r²SCAN predicts that triclinic Zr2SiO6 [P-1, triclinic] has a V/N of 11.3 Å3/atom.
r²SCAN+U predicts that NiHf2O6 [P212121] has a V/N of 10.6 Å3/atom.
r²SCAN+rVV10 gives hexagonal Sn2Ga2O3 [P63/mmc, hexagonal] a V/N of 15.7 Å3/atom.
r²SCAN+rVV10 gives orthorhombic Pd2NpSb [Cmcm, orthorhombic] a V/N of 20.5 Å3/atom.
r²SCAN gives tetragonal Al4Rh3Ni [I4/mmm, tetragonal] a V/N of 12.9 Å3/atom.
r²SCAN+rVV10 gives PtHfTeSe6 [P2/m] a V/N of 27.0 Å3/atom.
r²SCAN gives tetragonal Ca4SiO2 [P4mm, tetragonal] a V/N of 19.1 Å3/atom.
r²SCAN gives orthorhombic Ti3Si4 [Cmcm, orthorhombic] a V/N of 14.6 Å3/atom.
r²SCAN gives tetragonal GaRuMn [I-4m2, tetragonal] a V/N of 16.4 Å3/atom.
r²SCAN+rVV10 gives monoclinic WIrO5 [Cc, monoclinic] a V/N of 11.3 Å3/atom.
r²SCAN+rVV10 gives monoclinic TiPb3O5 [P21, monoclinic] a V/N of 17.2 Å3/atom.
r²SCAN gives Nb3Fe8Zn [P3m1] a V/N of 13.4 Å3/atom.